First-principles data

perovskite-phase SrTiO3 with Ba occupying 4 of the Sr sites in 8 formula units, one quasi-random cell, (111) film at -2% biaxial strain, space group Cc, pseudocubic axes a ≤ b ≤ c / PBEsol on r2SCAN+rVV10 geometries (remark: not checked against measurements; for one orientation of the dopants) / mean Sr Born charge Z* parallel to a 2.59 e / average Sr Born charge Z* parallel to b 2.59 e / mean Sr Born charge Z* parallel to the c axis 2.58 e / mean Ba Born charge Z* parallel to a 2.78 e / average Ba Born charge Z* parallel to b 2.78 e / mean Ba Born charge Z* parallel to the c axis 2.79 e
NaCl-type SrO with 1 Ba substituted for Sr per 16 formula units, stress-free, space group Im-3m, pseudocubic axes a ≤ b ≤ c / PBEsol on r2SCAN+rVV10 geometries (remark: not checked against measurements) / mean Sr Born charge Z* parallel to a 2.45 e / average Sr Born charge Z* parallel to b 2.45 e / mean Sr Born charge Z* parallel to the c axis 2.45 e / mean Ba Born charge Z* parallel to a 2.74 e / average Ba Born charge Z* parallel to b 2.74 e / mean Ba Born charge Z* parallel to the c axis 2.74 e